{"compound": "amorphous-phase InGaZnO4", "system": "Zn atom (bonded to 4 O; 3.41 Å from the defect) at interstitial H (charge -1; as H on metal; nearest metals In at 1.8 Å, Zn at 2.0 Å, Ga at 2.9 Å, Ga at 3.0 Å and Ga at 3.2 Å)", "method": "HSE06 on r²SCAN geometries", "remark": "such values missed their lab check; a learned potential made the glass; usually not the lowest form at this charge; includes a lasting rearrangement of the glass", "quadrupole coupling C_Q of ⁶⁷Zn [MHz]": -18.6}